Compound & Symmetry & Method & Result & measured \\
\hline
rhombohedral intermetallic Li$_{5}$PbSn & R3m, rhombohedral & r2SCAN & density 4.61 g/cm³; energy above competing phases 5 meV/atom; cohesive energy 2.40 eV/atom; states at Fermi level 0.17 per eV per atom & - \\
orthorhombic Nb$_{4}$B$_{3}$C & Cmcm, orthorhombic & PBE & density 7.50 g/cm³; cohesive energy 7.55 eV/atom; states at Fermi level 0.38 per eV per atom & - \\
VO2 & Cmcm & r²SCAN+U & density 2.51 g/cm³; energy above competing phases 122 meV/atom & VO2 (P21/c): density = 4.65 g/cm³ (specific gravity) \\
tetragonal LiSnTeI & P4/nmm, tetragonal & r²SCAN+rVV10 & density 5.25 g/cm³; energy above competing phases 30 meV/atom; cohesive energy 3.06 eV/atom & - \\